Calculations on CdZn3STe3 (space group Pmm2) with PET-MAD-S 1.6 (machine-learned potential) yield an enthalpy of formation of -0.64 eV per atom.

Calculations on LiAu6Cd (space group P4/mmm) with DFT (PBEsol) yield a lowest ω_opt(Γ) (< 0 if imaginary) of 57.91 cm^-1.

With MACE-MPA-0 (machine-learned potential), we obtain for Pt4GeSi3 (space group Pm) (-1% uniaxial strain along [010]) a strain energy per atom of 0.623 meV/atom and a uniaxial tensile stress (negative in compression) of -1.289 GPa.

Calculations on Zn2SeTe (space group P3m1) with DFT (LDA) yield a hole effective mass (harmonic mean over directions) of 0.207 mₑ, a GH of 27.93 GPa, a polycrystalline Young's modulus (Hill) of 72.90 GPa, a single-crystal elastic constant C11 of 101.7 GPa and a single-crystal elastic constant C12 of 46.13 GPa.

With DFT (PBE), we obtain for Cs3ClBr2 (space group P-6m2) (remark: without LO-TO splitting) a highest optical phonon frequency at Γ of 120 cm^-1.

With DFT (PBE), we obtain for CdHgZnSe3 (space group P3m1) an enthalpy of formation of -0.48 eV per atom.

With DFT (LDA), we obtain for PtPdSi2 (space group Pmn2_1) (-2% biaxial strain parallel to (001)) a DOS within ~0.2 eV of EF of 0.242 states/eV per atom, a strain energy per atom of 10.28 meV/atom and an average in-plane stress (σxx + σyy)/2 (tensile > 0) of -5.746 GPa.

Calculations on BaSrNiWO6 (space group F-43m) with PBEsol+U yield a maximum atom-resolved spin moment of 1.715 μ_B.